Q: What does DFT (LDA) give for K4ICl3 (Pm-3m, #221)?
A: The hole effective mass (harmonic mean over directions) is 1.048 m_e, the Hill-averaged shear modulus G_H is 9.94 GPa, the VRH Young's modulus is 25.67 GPa, the highest Γ-point phonon frequency of the simulation cell is 199.3 cm^-1, the mixing enthalpy with respect to Fm-3m KCl and Fm-3m KI is 52.68 meV per atom and the Poisson's ratio from the Hill-averaged bulk and shear moduli is 0.291.

Q: What does DFT-PBEsol give for ReIr4 (I4/m, #87)?
A: The cell volume per atom is 14.1 Å3/atom.

Task: estimate the PBEsol+D3 result for Te-site Sb (Sb_{Te}) (next to 3 Cd and 1 Mg) in MgCd3S3Te (Cm, #8) (substituted fraction x = 1/4) (remark: doubtful).
Answer: total spin magnetic moment of the cell 0.135 Bohr magnetons and maximum spin magnetic moment on a single atom 0.060 Bohr magnetons

Task: estimate the r2SCAN+D3(BJ)-ATM result for CaV2O5 (P21/m).
Answer: theoretical electronic gap between occupied and empty levels 1.237 eV

Q: What does PET-OMat-S (machine-learned potential) give for a (100)-oriented MnNiCu2 surface (I-4m2, #119) (3.6-Å-thick slab)?
A: The surface formation energy is 1.79 J/m2.

Task: estimate the DFT-r2SCAN result for the (11-20) surface of TlCrOsO6 (P312) (7.6 Å film).
Answer: theoretical band gap 0.46 eV

Q: What does DFT-HSE06 give for MgZn5S3Se3 (Cm, #8) (remark: doubtful: it includes the strain energy of another functional's geometry)?
A: The formation energy is -1.01 eV per atom.

Task: estimate the PET-OMat-S (machine-learned potential) result for a neutral Pd-site vacancy (V_{Pd}) (next to 6 Ni and 6 Pd) in Pd3Ni2 (C2/c, #15) (in the palladium-rich limit, using a cell of 30 atoms).
Answer: formation energy E_f 1.31 eV